DFT results

## BiAgCa in #186
r²SCAN+rVV10 results
percentage lattice strain Δa/a at 1% volume dilatation: 0.26
percentage lattice strain Δc/c at 1% volume dilatation: 0.48

## InSb2Se3 in #164
r²SCAN+rVV10 results
percentage lattice strain Δa/a at 1% volume dilatation: 0.04
percentage lattice strain Δc/c at 1% volume dilatation: 0.92

## kagome Sn2Fe3
r2SCAN results
percentage lattice strain Δa/a at 1% volume dilatation: 0.23
percentage lattice strain Δc/c at 1% volume dilatation: 0.55

## CsFeMo2O8 in P-3
r²SCAN+U results
percentage lattice strain Δa/a at 1% volume dilatation: 0.34
percentage lattice strain Δc/c at 1% volume dilatation: 0.32